Simulation summary

With DFT-PBEsol, we obtain for the band of the C-C stretch of CH3 bonded to C (mixed with the rock of CH3 bonded to C; the lower in wavenumber of 2 such; 3 modes per cell) at the reacting site after the step O-H* + Hf(OEt)4 → O-Hf(OEt)3* + EtOH on alpha-cristobalite SiO2 (101) surface carrying 4.9 × 10¹⁴ single silanols/cm² (A_cell = 1.6 nm²) (remark: not checked against measurements; the product may have lower forms; rough, from few k-points) an infrared intensity (per cell, summed over both in-plane directions) of 140 km/mol.